Simulation summary

formula & space group & theory & reflectance (λ = 450 nm) [%] & reflectance (λ = 550 nm) [%] & reflectance (λ = 633 nm) [%] & reflectance (λ = 650 nm) [%] \\
\hline
GaSrSi & P6$_{3}$/mmc & DFT (r2SCAN) & 45 & 37 & 31 & 32 \\
Ir$_{3}$LaSi$_{2}$ & P6/mmm & DFT (r2SCAN) & 52 & 59 & 65 & 65 \\
ZnAgPd$_{3}$ & C2/m & DFT (r2SCAN) & 53 & 59 & 61 & 62 \\
BaPdAgSb2 & I-4m2 & r²SCAN+rVV10 & 47 & 46 & 44 & 44 \\
PtBa$_{2}$O$_{4}$ & I4/mmm & DFT (r2SCAN) & 10 & 32 & 24 & 23 \\
Rh3InSnS2 & R-3m & DFT (r2SCAN) & 41 & 46 & 56 & 57 \\
SrPtAuIn & R3m & DFT (r2SCAN) & 45 & 55 & 62 & 63 \\
Sr2RhC2 & P-3m1 & DFT (r2SCAN) & 36 & 46 & 33 & 32 \\